Compound & Theory & Remark & Result \\
\hline
NiSi$_{2}$ (110) (Fm$\bar{3}$m) on a ScAs (100) (Fm$\bar{3}$m) substrate & r2SCAN+rVV10 & - & ideal work of separation (W$_{sep}$) 1.10 J/m²; shortest nearest-neighbor distance across the interface 2.50 Å; Φ(NiSi$_{2}$) − Φ(ScAs) 0.34 eV \\
Lu (0001) (P6$_{3}$/mmc) on a MoB (001) (I4$_{1}$/amd) substrate & r2SCAN+rVV10 & - & ideal work of separation (W$_{sep}$) 3.99 J/m²; shortest nearest-neighbor distance across the interface 2.38 Å; Φ(Lu) − Φ(MoB) -1.23 eV \\
HfTe$_{2}$ (0001) (P$\bar{3}$m1) on a Pa (101) (I4/mmm) substrate & r2SCAN+rVV10 & - & ideal work of separation (W$_{sep}$) 1.37 J/m²; shortest nearest-neighbor distance across the interface 3.12 Å; Φ(HfTe$_{2}$) − Φ(Pa) 1.30 eV \\
Sb$_{2}$Se$_{3}$ (101) (Pnma) on a Bi$_{2}$O$_{2}$Se (103) (I4/mmm) substrate & r2SCAN+rVV10 & - & ideal work of separation (W$_{sep}$) 0.49 J/m²; shortest nearest-neighbor distance across the interface 2.70 Å; interfacial dipole 0.56 eV \\
K (110) bonded to ZrC (001) & r2SCAN+rVV10 & - & separation work 0.64 J/m²; adhesion work (no more than twice the surface energy of the metal) 0.26 J/m²; equilibrium wetting angle θ$_{eq}$ 0 degrees; metal–substrate distance 2.95 Å \\
I41md NbAs(103) on P-6m2 WC(10-10) & r2SCAN+rVV10 & - & ideal work of separation (W$_{sep}$) 2.43 J/m²; shortest nearest-neighbor distance across the interface 1.91 Å; Φ(NbAs) − Φ(WC) -0.55 eV \\
ZrTe$_{5}$ (010) (Cmcm) on a Ti$_{4}$O$_{5}$ (100) (I4/m) substrate & r2SCAN+rVV10 & - & ideal work of separation (W$_{sep}$) 1.18 J/m²; shortest nearest-neighbor distance across the interface 2.66 Å; Φ(ZrTe$_{5}$) − Φ(Ti$_{4}$O$_{5}$) 1.90 eV \\
P42/mnm RuO2(110) on Fm-3m K2PdCl6(100) & r2SCAN+rVV10 & this method failed a lab check: work of separation & ideal work of separation (W$_{sep}$) 0.62 J/m² \\
NiAl (110) (Pm$\bar{3}$m) on a Bi$_{2}$In$_{4}$S$_{9}$ (001) (P2$_{1}$/m) substrate & r2SCAN+rVV10 & this method failed a lab check: work of separation & ideal work of separation (W$_{sep}$) 1.15 J/m² \\
MgF$_{2}$ (100) (P4$_{2}$/mnm) on a LaOBr (001) (P4/nmm) substrate & r2SCAN+rVV10 & - & ideal work of separation (W$_{sep}$) 0.14 J/m²; shortest nearest-neighbor distance across the interface 2.95 Å; interfacial dipole 0.40 eV \\
Fe (110) (Im$\bar{3}$m) on a Zr$_{3}$Te (110) (I$\bar{4}$) substrate & r2SCAN+rVV10 & - & ideal work of separation (W$_{sep}$) 4.19 J/m²; shortest nearest-neighbor distance across the interface 2.21 Å; Φ(Fe) − Φ(Zr$_{3}$Te) 1.50 eV \\
Ni$_{2}$Si (100) (Pnma) on an AlAs (100) (F$\bar{4}$3m) substrate & r2SCAN+rVV10 & this method failed a lab check: work of separation & ideal work of separation (W$_{sep}$) 2.56 J/m² \\
Cu$_{3}$Au (111) bonded to La$_{2}$SiO$_{5}$ ($\bar{1}$01) & r2SCAN+rVV10 & this method failed a lab check: a work of adhesion's change between two substrates & separation work 0.94 J/m²; adhesion work (no more than twice the surface energy of the metal) 0.94 J/m²; equilibrium wetting angle θ$_{eq}$ 115 degrees \\
Cu$_{2}$SiS$_{3}$ (010) (Cc) on a RbHoO$_{2}$ (10$\bar{1}$4) (R$\bar{3}$m) substrate & r2SCAN+rVV10 & - & ideal work of separation (W$_{sep}$) 1.01 J/m²; shortest nearest-neighbor distance across the interface 1.62 Å; interfacial dipole 2.65 eV \\
Cu$_{3}$Sn (100) (Pmmn) on a Mg$_{2}$Sn (111) (Fm$\bar{3}$m) substrate & r2SCAN+rVV10 & this method failed a lab check: work of separation & ideal work of separation (W$_{sep}$) 1.08 J/m² \\
V$_{3}$B$_{4}$ (001) (Immm) on a MgBe$_{2}$N$_{2}$ (0001) (P$\bar{3}$m1) substrate & r2SCAN+rVV10 & this method failed a lab check: work of separation & ideal work of separation (W$_{sep}$) 1.86 J/m² \\
WS$_{2}$ (0001) (P6$_{3}$/mmc) on a PbSe (111) (Fm$\bar{3}$m) substrate & r2SCAN+rVV10 & - & ideal work of separation (W$_{sep}$) 0.26 J/m²; shortest nearest-neighbor distance across the interface 3.25 Å; interfacial dipole 0.46 eV \\
I4/mmm TiAl3(001) on Cmcm YGe(001) & r2SCAN+rVV10 & - & ideal work of separation (W$_{sep}$) 2.26 J/m²; shortest nearest-neighbor distance across the interface 2.59 Å; Φ(TiAl$_{3}$) − Φ(YGe) 1.13 eV \\
ScSe (100) (Fm$\bar{3}$m) on a Fe$_{3}$Si (100) (Fm$\bar{3}$m) substrate & r2SCAN+rVV10 & - & ideal work of separation (W$_{sep}$) 1.98 J/m²; shortest nearest-neighbor distance across the interface 2.72 Å; Φ(ScSe) − Φ(Fe$_{3}$Si) -1.33 eV \\
cubic La2Hf2O7 (110) covered by tetragonal Cu2ZnGeS4 (110) & r2SCAN+rVV10 & - & ideal work of separation (W$_{sep}$) 0.51 J/m²; shortest nearest-neighbor distance across the interface 1.90 Å; interfacial dipole 1.07 eV \\
ScPt (110) (Pm$\bar{3}$m) on an In$_{2}$Si$_{2}$O$_{7}$ (110) (C2/m) substrate & r2SCAN+rVV10 & this method failed a lab check: work of separation & ideal work of separation (W$_{sep}$) 2.40 J/m² \\
AlAs (100) (F$\bar{4}$3m) on a SnF$_{4}$ (001) (I4/mmm) substrate & r2SCAN+rVV10 & - & ideal work of separation (W$_{sep}$) 1.87 J/m²; shortest nearest-neighbor distance across the interface 1.69 Å; interfacial dipole -1.62 eV \\
P42/mnm MnF2(100) on P21/c SrBiO3(010) & r2SCAN+rVV10 & - & ideal work of separation (W$_{sep}$) 1.44 J/m²; shortest nearest-neighbor distance across the interface 1.95 Å; interfacial dipole 0.83 eV \\
Zr$_{3}$Al$_{3}$C$_{5}$ (0001) (P6$_{3}$/mmc) on an InGaAs$_{2}$ (112) (P$\bar{4}$m2) [zincblende (110)] substrate & r2SCAN+rVV10 & this method failed a lab check: work of separation & ideal work of separation (W$_{sep}$) 1.78 J/m² \\
Ag$_{3}$Sn (100) (Pmmn) on a SiC (111)B (F$\bar{4}$3m) substrate & r2SCAN+rVV10 & this method failed a lab check: work of separation & ideal work of separation (W$_{sep}$) 2.71 J/m² \\
CaPdF$_{6}$ (01$\bar{1}$2) (R$\bar{3}$) on an YPO$_{4}$ (110) (I4$_{1}$/amd) substrate & r2SCAN+rVV10 & - & ideal work of separation (W$_{sep}$) 0.68 J/m²; shortest nearest-neighbor distance across the interface 2.36 Å; interfacial dipole -0.59 eV \\
I-42m Cu2CdGeTe4(001) on Pbam PbZrO3(001) & r2SCAN+rVV10 & - & ideal work of separation (W$_{sep}$) 0.78 J/m²; shortest nearest-neighbor distance across the interface 1.92 Å; interfacial dipole 0.30 eV \\
AgIn$_{5}$Se$_{8}$ (001) (P$\bar{4}$2m) on a KErS$_{2}$ (10$\bar{1}$4) (R$\bar{3}$m) substrate & r2SCAN+rVV10 & - & ideal work of separation (W$_{sep}$) 0.47 J/m²; shortest nearest-neighbor distance across the interface 2.55 Å; interfacial dipole 0.56 eV \\
YAg (111) (Pm$\bar{3}$m) on a ZrS$_{2}$ (0001) (P$\bar{3}$m1) substrate & r2SCAN+rVV10 & this method failed a lab check: work of separation & ideal work of separation (W$_{sep}$) 2.06 J/m² \\
Au (110) (Fm$\bar{3}$m) on a CdAs$_{2}$ (110) (I4$_{1}$22) substrate & r2SCAN+rVV10 & this method failed a lab check: work of separation & ideal work of separation (W$_{sep}$) 1.54 J/m² \\
ZrO$_{2}$ (100) (P4$_{2}$/nmc) on an InSb (110) (F$\bar{4}$3m) substrate & r2SCAN+rVV10 & - & ideal work of separation (W$_{sep}$) 0.74 J/m²; shortest nearest-neighbor distance across the interface 2.19 Å; interfacial dipole -1.25 eV \\
Hf$_{5}$Ge$_{3}$ (10$\bar{1}$0) (P6$_{3}$/mcm) on a NbIr$_{3}$ (110) (Pm$\bar{3}$m) substrate & r2SCAN+rVV10 & - & ideal work of separation (W$_{sep}$) 5.71 J/m²; shortest nearest-neighbor distance across the interface 2.42 Å; Φ(Hf$_{5}$Ge$_{3}$) − Φ(NbIr$_{3}$) -0.83 eV \\